DFT results

| crystal | symmetry | functional | K$_{0}$ [GPa] | experiment |
|---|---|---|---|---|
| Au$_{2}$Se | #129 | r2SCAN+rVV10 | 34 | - |
| ZnBa$_{2}$Te$_{2}$F$_{2}$ | #115 | r2SCAN+rVV10 | 47 | - |
| Ba3Bi2Te2S4 | R-3m | r2SCAN+rVV10 | 37 | - |
| Zr4ZnGa | I422 | r²SCAN | 107 | - |
| GaMoZr$_{2}$ | #123 | r²SCAN | 133 | - |
| Pb$_{2}$P$_{2}$Se$_{6}$ | #14 | r2SCAN+rVV10 | 36 | - |
| Zn$_{6}$ZrSc | #187 | r²SCAN | 100 | - |
| In$_{5}$MgLa | #123 | r²SCAN | 47 | - |
| LaPtCuGe2 | P4/nmm | r²SCAN | 117 | - |
| C15H15Br2Cu2N3O3 | P-1 | r2SCAN+rVV10 | 16 | - |
| Zn$_{2}$Ba$_{3}$Si$_{2}$ | #12 | r²SCAN | 28 | - |
| BaAg2Se2 | C2/c | r2SCAN+rVV10 | 43 | - |
| CoUAs$_{2}$ | #129 | r²SCAN | 104 | - |
| NaKS$_{2}$O$_{7}$ | #2 | r²SCAN | 27 | - |
| Mo$_{3}$Bi$_{2}$O$_{12}$ | #15 | r²SCAN | 48 | - |
| Sc3BiP2 | P63/mmc | r²SCAN | 88 | - |
| AlCuCoV | #216 | r²SCAN | 166 | - |
| Mg5TiPd6 | Cmmm | r²SCAN | 110 | - |
| InAgPtBa | #160 | r²SCAN | 54 | - |
| GaZnBa$_{2}$ | #11 | r²SCAN | 24 | - |
| Ga$_{2}$FeSe$_{2}$S$_{2}$ | #5 | r²SCAN | 45 | - |
| Ga$_{9}$Pd$_{2}$Ho$_{3}$ | #71 | r²SCAN | 100 | - |
| In$_{3}$AuCa$_{3}$Ge$_{2}$ | #189 | r²SCAN | 59 | - |
| Al$_{2}$BeSe$_{4}$ | #82 | r²SCAN | 51 | - |
| AuAg$_{2}$MgBa | #44 | r²SCAN | 51 | - |
| SnBaB$_{12}$ | #225 | r²SCAN | 153 | - |
| MnMgBi$_{2}$O$_{6}$ | #146 | r2SCAN+U | 114 | - |
| GaZn$_{6}$Mn$_{2}$ | #69 | r²SCAN | 90 | - |
| BeO | #176 | r²SCAN | 181 | BeO (P63mc): bulk modulus = 224.4 GPa (ground-state structure, not zinc-blende) |
| SnIrGe | #216 | r²SCAN | 139 | - |
| RhBaGe$_{2}$ | #63 | r²SCAN | 78 | - |
| FeCo2 | Cmcm | r²SCAN | 200 | - |